When LuZrPt3Au in Cm is calculated with DFT-PBE (remark: doubtful: the cell and its end members may not have kept one structure), the excess enthalpy over a mechanical mixture of C2/m LuZrAu4 and C2/m LuZrPt4 is -51.83 meV atom⁻¹.